Crystal, Symmetry, Method, Result
Ta4Fe3, P6/mmm, r²SCAN, E_form -0.07 eV atom⁻¹
V4AlC3 MAX phase(10-12), -, r²SCAN, specific surface energy 2.37 J/m2